First-principles data

- Ge(111) surface with each top-layer Ge bonded to one Cl, after 21.7 O/nm² are adsorbed, 1.25 nm² supercell: rev-vdW-DF2//r2SCAN+rVV10 (remark: a rebuilt layer, which a real surface needn't reach; r2SCAN+rVV10 missed its lab check on level shifts) shift of the vacuum level from the unmodified surface (against the potential deep in the slab) -0.31 eV
- amorphous Si2N2O with 1.7 NH2, 3.4 OH and 3.4 NH per nm², etch step (*NH)(*O)Si(OH)2 + H2O(g) → (*O)Si(OH)3 + *NH2 (H2O breaking the Si-N back bond, with a neighbouring group of the surface as the proton's relay; once the site has reacted with 1 H2O), at the Si that starts bonded to O at 1.62, O at 1.63, O at 1.66 and N at 1.71 Å, whose 1.71 Å bond breaks, 1.18 nm² cell: r2SCAN+rVV10 (remark: not checked against measurements; its edge-sharing tetrahedra may be unusually reactive; one patch of a glass that a learned potential made; one site of one small amorphous model; the surface is metastable, as it has a lower form) reaction energy (from the separated reactants to the product) 0.86 eV